Calculated properties

compound	space group	system	functional	remark	result	measured
ZrV4W	F-43m	at 6 gigapascals	LDA	-	volume 14 Å³ per atom	-
B2 PdIn	-	uniaxial strain ε = -0.8% along [110]	r2SCAN	-	volume 17 Å³ per atom	-
YWN3	Pmc2_1	-	r2SCAN	without LO-TO splitting	highest zone-center phonon frequency 945 cm⁻¹	-
In4GaSb5	R3m	-	PBEsol	-	volume 33 Å³ per atom	-
Mg3Pd2In	P4/mmm	-	MACE-MPA-0 (machine-learned potential)	-	elastic constant C44 35.28 GPa; Poisson's ratio (Hill average) 0.319; longitudinal speed of sound in a polycrystal 3.879 km/s; transverse speed of sound in a polycrystal 2.001 km/s; elastic Debye temperature 252.8 K	-
Ge5Si2C	Cmm2	-	HSE06	without LO-TO splitting	highest zone-center phonon frequency 604 cm⁻¹	-
Ba3As5PN8O6	P1	-	PBEsol	doubtful: the cell isn't fully relaxed	mean electronic relative permittivity 4.298; long-wavelength refractive index (mean over directions) 2.073	-
Pd2ZnAl	P4/mmm	-	HSE06	without LO-TO splitting	highest zone-center phonon frequency 293 cm⁻¹	-
Mo2Ru2CoIrSi6	Fmm2	sheared by +2.4% between the [010] and [001] axes	BEEF-vdW	-	density of states within about 0.4 eV of the Fermi level 0.457 states/eV per atom; energy relative to the unstrained cell 0.601 meV/atom; shear stress 0.593 GPa	-
ScInN2	Pmmn	uniaxial strain ε = -3% along [001]	DD-r2SCANH	-	calculated smallest direct gap 3.472 eV	-
Y2LuF3Br6	C2/m	-	vdW-DF	-	formation energy -3.0 eV per atom	-
chalcopyrite cadmium germanium phosphide	-	under biaxial strain of -3% in the (110) plane, other dimensions fixed	HSE06	-	calculated smallest direct gap 1.752 eV; energy relative to the unstrained cell 23.85 meV/atom; mean in-plane stress, positive in tension -6.020 GPa	unstrained CdGeP2 (I-42d): band gap = 1.8 eV
BaSr2CaPt	P4/mmm	-	PBEsol	-	volume 41 Å³ per atom	-
InGeTe2	R-3m	biaxially strained by +1.5% in the (0001) plane	HSE06	-	volume 28 Å³ per atom	-
MgCoGe	P4/nmm	-	LDA	-	lowest optical phonon at the zone centre (negative if imaginary) 145.0 cm⁻¹	-
NbMoAgAl5	Pmm2	-	PBEsol	-	elastic Debye temperature 521.6 K	-
Ta2MoWC2	P3m1	-	MACE-MPA-0 (machine-learned potential)	-	volume 13 Å³ per atom	-
Ta3C2P	P63/mmc	-	N12	-	volume 12 Å³ per atom	-
As2SSe2	R-3m	biaxially strained by -1.5% in the (0001) plane	LDA	-	lowest optical phonon at the zone centre (negative if imaginary) 67.02 cm⁻¹	-
HfTa2	P-6m2	-	rev-vdW-DF2	-	volume 19 Å³ per atom	-
CaTiIr2	P4/mmm	-	MS2	doubtful: it includes the strain energy of another functional's geometry	formation energy -0.5 eV per atom	-
Ba2Ir2Zn	R-3m	-	PBEsol	-	lowest optical phonon at the zone centre (negative if imaginary) 20.80 cm⁻¹	-
LaLu3O6	Pmn2_1	under biaxial strain of +2% in the (100) plane, other dimensions fixed	PBEsol	-	lowest optical phonon at the zone centre (negative if imaginary) 40.79 cm⁻¹; mean electronic relative permittivity 4.988; long-wavelength refractive index (mean over directions) 2.233	-
ZnCd3SeTe3	R3m	-	r2SCAN	-	lowest optical phonon at the zone centre (negative if imaginary) 24.34 cm⁻¹	-